Simulation summary

formula & space group & case & theory & computed widest gap near the Fermi level [eV] & computed gap between filled and empty levels [eV] \\
\hline
Au3 S2 Ta1 Te2 & Cmm2 & under -0.8% of biaxial strain in the (010) plane (on the ordered crystal's own axes) & HSE06 hybrid DFT & 1.644 & 1.644 \\
Li1 O6 Sb1 Sn2 & R3 & - & HSE06 hybrid DFT & 2.343 & 2.343 \\
N7 Sc4 Y3 & C2/m & Ca dopant on a Sc site (site 2 of 2), 12.5% Ca & r²SCAN+D3(BJ) & 0.607 & 0.000 \\
Zr3GeO8 & I-42m & Ta substituting for Zr (4-fold site), 1 in 6 & WC & 3.462 & 0.000 \\